Computed values

| compound | system | functional | remark | FM slab spin moment difference, coated minus uncoated [μB per molecule] |
|---|---|---|---|---|
| bare Ni(111) substrate | ordered monolayer of the phosphonic acid C11H26NO3P (R-PO(OH)2 → RPO3H* + ½ H2, R = 11-aminoundecyl), surface density 4.81 molecules per nm², 1 in each cell | optB88-vdW on rev-vdW-DF2 geometries | not checked against measurements; uncertain by about 0.2 μB | 0.2 |
| bare Co(0001) substrate | ordered monolayer of the phosphonic acid C18H39O3P (R-PO(OH)2 → RPO3* + H2, R = octadecyl), surface density 3.81 molecules per nm², 1 in each cell | r2SCAN+rVV10 on rev-vdW-DF2 geometries | not checked against measurements; uncertain by about 0.2 μB | 0.7 |